DFT results

Crystal	Symmetry	Case	Theory	Remark	Formation energy [eV]
CsRbNa2Se2	P4mm, No. 99	neutral Na_Rb, 24-atom cell, from the pure elements	HSE06 hybrid DFT	doubtful: it includes the strain energy of another functional's geometry	0.61
GaAl3B2P6	C2, No. 5	neutral Al_P (next to 2 Al and 2 B), 36-atom cell, from the pure elements	PET-OMat-S (machine-learned potential)	-	2.28
In5GaP2Sb4	Pmm2, No. 25	neutral V_In (site 5 of 5), 24-atom cell, from the pure elements	DFT (PBEsol)	-	2.53
Zn3GeSb4	I-42m, No. 121	neutral Ge_Zn (site 1 of 2), 32-atom cell, from the pure elements	r²SCAN+SOC	doubtful: it includes the strain energy of another functional's geometry	-0.36
TiTa2Mo5	I4/mmm	neutral Ti-on-Mo antisite (next to 8 Mo), 32-atom cell, from the pure elements	BEEF-vdW	doubtful: it includes the strain energy of another functional's geometry	0.07
ZnTiNb2O8	P2	neutral Ti-on-Nb antisite (6-fold site), 24-atom cell, from the pure elements	r²SCAN+D3(BJ)-ATM	-	1.28
Cr4InAlC2	P-6m2	neutral Cr vacancy (site 2 of 2), 32-atom cell, from the pure elements	DFT (PBEsol)	doubtful	1.42
Y5Pd2Ag	Fmmm, No. 69	neutral V_Y (3-fold site), 32-atom cell, from the pure elements	DFT (PBEsol)	-	1.93
Ga6PAs5	P31m	neutral Ga vacancy (site 3 of 3), 36-atom cell, from the pure elements	PET-OMat-S (machine-learned potential)	-	2.96
Sc4GeSe3	I4/mmm, No. 139	neutral V_Ge, 32-atom cell, from the pure elements	PET-OMat-S (machine-learned potential)	-	2.68
In3GaP2Sb2	Pm, No. 6	neutral V_In (site 1 of 3), 32-atom cell, from the pure elements	HSE06 hybrid DFT	doubtful: it includes the strain energy of another functional's geometry	2.05
MgIn2GeO6	R3, No. 146	neutral V_Mg, 40-atom cell, from the pure elements	r2SCAN meta-GGA	-	9.30
SrLa3Al8	Cm, No. 8	neutral La_i, 36-atom cell, from the pure elements	DFT (PBEsol)	-	5.05
ordered Mg0.5Hg0.5Se	Pmn21, No. 31	neutral O_i, 32-atom cell, from the pure elements	r²SCAN+D4	-	-0.87
Co3Sn7	Im-3m, No. 229	neutral V_Sn (7-fold site), 40-atom cell, Co-rich	DFT-LDA	doubtful: it includes the strain energy of another functional's geometry	0.40
TaMo3Se6Te2	Cm, No. 8	neutral V_Se (site 3 of 6), 24-atom cell, from the pure elements	r²SCAN+rVV10	-	2.98